Simulation summary

Compound & Theory & d_TS(Al-Br), breaking bond [Å] & Magnitude of the imaginary frequency at the transition state in the rigid-slab approximation [1/cm] & net adsorbate charge at the transition state from Bader analysis [e] & Zero-point vibrational energy correction to the forward reaction barrier [eV] \\
\hline
AlBrCl(ads) → AlCl(ads) + Br(ads) on Al-terminated D023-ZrAl₃(110) & rev-vdW-DF2 & 3.00 & 58 & -0.88 & -0.01 \\